Simulation summary

compound & system & functional & remark & upper temperature limit of the ALD window (scanned from 50 to 400 °C) [°C] \\
\hline
thermal MoBr$_{4}$/SiH$_{3}$N(CH$_{3}$)$_{2}$ ALD of MoSi$_{2}$ on tetragonal MoSi$_{2}$(110) with Mo/Si termination & doses: 10 Pa for 2 s then 100 Pa for 10 s, with 5 s purges & a mean-field microkinetic model on r2SCAN+rVV10//rev-vdW-DF2 (worse than guessing on published processes) & this model missed its lab check; growth from the precursor alone may be false; saturation is unsure, as dense layers rebuild the surface; near this end, the outcome rests on a by-product's vapour pressure, which is very unsure & 375 \\
thermal ALD of Ni on Ni(111) from Ni(CO)4, then O3, then H2 & doses: 10 Pa for 2 s then 100 Pa for 10 s then 100 Pa for 10 s, with 5 s purges & a mean-field microkinetic model on rev-vdW-DF2 (worse than guessing on published processes) & this model missed its lab check; may miss an oxide, with no Hubbard U; the model has no sink for the precursor's carbon, so any that stays limits growth; no sign that the precursor is stable; saturation is unsure, as dense layers rebuild the surface; rests on which adsorbates are assumed to crowd each other; the film may be impure & 75 \\
thermal ALD of W on W(110) from WH2Cp2, then O2, then NH3 & doses: 10 Pa for 2 s then 100 Pa for 10 s then 100 Pa for 10 s, with 5 s purges & a mean-field microkinetic model on optB88-vdW//rev-vdW-DF2 (worse than guessing on published processes) & this model missed its lab check; the precursor already loosens a ligand as it lands; the model has no sink for the precursor's carbon, so any that stays limits growth; no sign that the precursor is stable; saturation is unsure, as dense layers rebuild the surface & 400 \\
AB-type thermal ALD process for Ir on Ir(100) (A = Ir(butadiene)Cp, B = O$_{2}$) & doses: 10 Pa for 2 s then 100 Pa for 10 s, with 5 s purges & a mean-field microkinetic model on r2SCAN+rVV10//rev-vdW-DF2 (worse than guessing on published processes) & this model missed its lab check; depends on steps whose barriers are unknown; the model has no sink for the precursor's carbon, so any that stays limits growth; no sign that the precursor is stable; the window has gaps & 400 \\
thermal ALD of Ru on Ru(10-11) from Ru(Me-amd)2(CO)2, then N2H4 & doses: 10 Pa for 2 s then 100 Pa for 10 s, with 5 s purges, Me-amd: N,N'-dimethylacetamidinate & a mean-field microkinetic model on optB88-vdW//rev-vdW-DF2 (worse than guessing on published processes) & this model missed its lab check; the precursor already loosens a ligand as it lands; the model has no sink for the precursor's carbon, so any that stays limits growth; no sign that the precursor is stable & 400 \\
MeCpRh(CHD) + HCOOH thermal ALD process for Rh on Rh(100) & doses: 10 Pa for 2 s then 100 Pa for 10 s, with 5 s purges, chd: 1,3-cyclohexadiene & a mean-field microkinetic model on rev-vdW-DF2 (worse than guessing on published processes) & this model missed its lab check; the model has no sink for the precursor's carbon, so any that stays limits growth; no sign that the precursor is stable; rests on which adsorbates are assumed to crowd each other; the precursor may go on decomposing, so the real window may end far lower; the film may be impure & 400 \\